DFT results

We ran SG4 on triclinic BaV₂F₁₂ (space group P1) (remark: doubtful: it includes the strain energy of another functional's geometry) and found that its formation energy is -2.9 eV per atom.

We ran PBEsol on the (100) surface of RbCaSb (space group P4/nmm) (8.0 Å film) and found that its electron affinity is 2.7 eV.

We ran HSE06 on a neutral missing La atom (V_{La}) in orthorhombic BaLaNO (space group Pca2₁) (supercell size: 32 atoms) and found that its mean outward shift of the defect site's first shell of neighbours is 0.405 Å and its largest shift of a host atom is 0.664 Å.

When Co on the Ag site (Co_{Ag}) in monoclinic NaY₂AgSe₄ (space group P2/m) (1/4 substitution) is calculated with LDA, the net spin moment of the cell is 2 μB and the largest spin moment on one atom is 1.897 μB.

We ran WC on the (001) surface of IrSbP (space group P21/c) (5.8 Å film) and found that its work function is 4.7 eV.

We ran rVV10 on Ta on the Te site (Ta_{Te}) in hexagonal GaTe (space group P6₃/mmc) (1/16 substitution) and found that its density of states within about 0.4 eV of the Fermi level is 0.228 states/eV per atom.

When a neutral Hg-on-Te antisite defect (Hg_{Te}) (site 5 of 6) in monoclinic Mg₃Cd₂HgTe₆ (space group Cm) (supercell size: 36 atoms) is calculated with HSE06, the theoretical widest gap near the Fermi level is 1.535 eV and the theoretical gap between filled and empty levels is 1.535 eV.

We ran HSE06 on Mn on the Ir site (Mn_{Ir}) in tetragonal TaMoIr₂ (space group P4/mmm) (1/16 substitution) and found that its density of states within about 0.4 eV of the Fermi level is 0.529 states/eV per atom, its spin polarisation near the Fermi level is -5.04 %, its net spin moment of the cell is 3.811 μB and its largest spin moment on one atom is 4.078 μB.

When tetragonal Cr₄Fe₅ (space group I4/mmm) is calculated with MEAM (force field), the lowest optical phonon at the zone centre (negative if imaginary) is 94.83 cm⁻¹.

We ran r2SCAN on a neutral O vacancy (site 3 of 8) in ZrTi2GeO8 (space group Cm) (36-atom cell) and found that its mean outward shift of the defect site's first shell of neighbours is -0.098 Å and its largest shift of a host atom is 0.183 Å.

When the (001) surface of MgAuAg3 (space group Cmcm) (8.1 Å film) is calculated with MS-PBEl (remark: doubtful: it includes the strain energy of another functional's geometry), the surface energy is 1.0 J/m².

When the (11-20) surface of SrLaPd2As2 (space group P-3m1) (6.5 Å film) is calculated with r2SCAN, the surface energy is 1.2 J/m².